According to HSE06-D3(BJ)//r2SCAN+rVV10, the reaction O-AlMeCl* + H → O-AlMe* + HCl (ligand's removal by a hydrogen atom; following O-H* + AlMe2Cl → O-AlMeCl* + CH4; the grafted Al is bonded to one O and one OH of the surface) on (101) surface of α-cristobalite SiO2 with 4.9 Q³ silanols per nm² (in-plane supercell area of 1.63 nm²) (remark: not checked against measurements) has a reaction energy from separated reactants to separated products of 1.04 eV, a ΔE (separated reactants → adsorbed products, before desorption) of 0.71 eV and a desorption energy of the gaseous byproduct of 0.33 eV.
According to r2SCAN molecular dynamics, the recoil ejection of HfCl from the surface of hydroxylated monoclinic HfO2(001), with 7.6 bridging OH per nm², then modified (OH replaced by Cl: 0.9 per nm²) (kick along the outward normal to the group HfCl as a whole with ligands that it shared with its neighbours, which has 5 Hf-O and 1 Cl-Hf bonds to the surface and whose Hf lies 1.80 Å below the highest atom, 1.06 nm² cell at 0 K, one trajectory after a recoil of 18.21 eV, the departing fragment being the kicked atoms with any ligands that hung on them, less any that have broken away) (remark: may be off, as the trajectory didn't conserve energy well) has a normal kinetic energy of the departing fragment at 13.3 fs of 16.09 eV, a normal kinetic energy of the departing fragment at 26.8 fs of 13.28 eV, a normal kinetic energy of the departing fragment at 41.8 fs of 10.52 eV, a normal kinetic energy of the departing fragment at 59.8 fs of 7.71 eV, a normal kinetic energy of the departing fragment at 80.8 fs of 4.64 eV and a normal kinetic energy of the departing fragment at 107.8 fs of 3.14 eV.